DFT results

* CdZn3S4 (P-43m): r2SCAN's bands fitted to HSE06's (with spin-orbit coupling) band gap used in the calculation (HSE06 with spin-orbit coupling) 2.97 eV
* CdInPS (R3m): r2SCAN's bands fitted to HSE06's (with spin-orbit coupling) band gap used in the calculation (HSE06 with spin-orbit coupling) 1.49 eV
* CdIn2SiAs4 (I-42m): r2SCAN's bands fitted to HSE06's (with spin-orbit coupling) band gap used in the calculation (HSE06 with spin-orbit coupling) 1.14 eV
* Ruddlesden–Popper Sn₂Ba₃O₇: r2SCAN's bands fitted to HSE06's (with spin-orbit coupling) band gap used in the calculation (HSE06 with spin-orbit coupling) 3.53 eV
* ZnAg₂GeTe₄ (I4̄, No. 82): r2SCAN's bands fitted to HSE06's (with spin-orbit coupling) band gap used in the calculation (HSE06 with spin-orbit coupling) 0.72 eV
* Pt₂TlSe₃ (P3̄m1, No. 164): r2SCAN's bands fitted to HSE06's (with spin-orbit coupling) band gap used in the calculation (HSE06 with spin-orbit coupling) 0.50 eV
* Be2Sn2AsP3 (C2): r2SCAN's bands fitted to HSE06's (with spin-orbit coupling) band gap used in the calculation (HSE06 with spin-orbit coupling) 1.42 eV
* ordered CdTe₀.₈S₀.₂ (R3m, No. 160): r2SCAN's bands fitted to HSE06's (with spin-orbit coupling) band gap used in the calculation (HSE06 with spin-orbit coupling) 0.83 eV
* ordered Bi₂Te₂.₅S₀.₅ (R3̄m, No. 166), temperature: 600, bands: hse06, carriers: holes, doping: 19: r2SCAN's bands fitted to HSE06's (with spin-orbit coupling) band gap used in the calculation (HSE06 with spin-orbit coupling) 0.18 eV
* Ag2HgSnTeS3 (P1), temperature: 600, bands: hse06, carriers: holes, doping: 19: r2SCAN's bands fitted to HSE06's (with spin-orbit coupling) band gap used in the calculation (HSE06 with spin-orbit coupling) 0.89 eV
* MgAg₂GeO₄ (Pc, No. 7), temperature: 600, bands: hse06, carriers: electrons, doping: 19: r2SCAN's bands fitted to HSE06's (with spin-orbit coupling) band gap used in the calculation (HSE06 with spin-orbit coupling) 2.10 eV
* Mg4Te3Se (P-4m2): r2SCAN's bands fitted to HSE06's (with spin-orbit coupling) band gap used in the calculation (HSE06 with spin-orbit coupling) 2.79 eV
* ordered Mg₀.₅Cd₀.₅O (R3̄m, No. 166): r2SCAN's bands fitted to HSE06's (with spin-orbit coupling) band gap used in the calculation (HSE06 with spin-orbit coupling) 2.93 eV
* Ba₅B₃O₉CN (C222₁, No. 20): r2SCAN's bands fitted to HSE06's (with spin-orbit coupling) band gap used in the calculation (HSE06 with spin-orbit coupling) 5.06 eV
* CuGaSnSe4 (I-4): r2SCAN's bands fitted to HSE06's (with spin-orbit coupling) band gap used in the calculation (HSE06 with spin-orbit coupling) 1.34 eV
* La2Mo3O12 (C2/c): r2SCAN's bands fitted to HSE06's (with spin-orbit coupling) band gap used in the calculation (HSE06 with spin-orbit coupling) 5.08 eV
* MgSb₄Se₇ (P3̄m1, No. 164), temperature: 900, bands: hse06, carriers: holes, doping: 19: r2SCAN's bands fitted to HSE06's (with spin-orbit coupling) band gap used in the calculation (HSE06 with spin-orbit coupling) 0.37 eV
* lanthanum silver oxysulfide (P4/nmm, No. 129): r2SCAN's bands fitted to HSE06's (with spin-orbit coupling) band gap used in the calculation (HSE06 with spin-orbit coupling) 2.35 eV
* ZrGe₂O₆ (P4₂/mnm, No. 136), temperature: 900, bands: hse06, carriers: holes, doping: 19: r2SCAN's bands fitted to HSE06's (with spin-orbit coupling) band gap used in the calculation (HSE06 with spin-orbit coupling) 4.46 eV
* MgCd2ZnSe4 (I-4): r2SCAN's bands fitted to HSE06's (with spin-orbit coupling) band gap used in the calculation (HSE06 with spin-orbit coupling) 2.11 eV
* Sr₃Ge₂O₇ (I4/mmm, No. 139): r2SCAN's bands fitted to HSE06's (with spin-orbit coupling) band gap used in the calculation (HSE06 with spin-orbit coupling) 3.42 eV
* CdBi₄Se₇ (P3̄m1, No. 164): r2SCAN's bands fitted to HSE06's (with spin-orbit coupling) band gap used in the calculation (HSE06 with spin-orbit coupling) 0.23 eV
* PtNa₂O₂ (Immm, No. 71): r2SCAN's bands fitted to HSE06's (with spin-orbit coupling) band gap used in the calculation (HSE06 with spin-orbit coupling) 2.98 eV
* ordered CdTe₀.₂Se₀.₈ (P3m1, No. 156): r2SCAN's bands fitted to HSE06's (with spin-orbit coupling) band gap used in the calculation (HSE06 with spin-orbit coupling) 0.58 eV